Calculated properties

PET-OMat-S (machine-learned potential) predicts that Pb4SSe2Te [No. 6] has an E_form of -0.43 eV/atom. DFT-PBEsol gives AlCu4ScTiZn [No. 123] a room-temperature resistivity of 19.4 μΩ·cm.